According to DFT-PBE, MnP-type nickel monogermanide (under biaxial strain of +2% in the (001) plane, other dimensions fixed) has a density of states within about 0.2 eV of the Fermi level of 0.316 states/eV per atom and a mean in-plane stress, positive in tension of 5.820 GPa. According to PBE+D3(BJ), NbPBr (P6̄m2) (ε_biax = -0.75% in the (0001) plane) (remark: doubtful) has a density of states within about 0.2 eV of the Fermi level of 0.389 states/eV per atom.